Compound; Functional; Equilibrium charge state at midgap [e]; Most positive thermodynamically stable charge [e]; Most negative thermodynamically stable charge [e]
Mg_Se in free-standing monolayer 2H-WSe2; dielectric-dependent range-separated hybrid r2SCAN; 0.00; 1; -1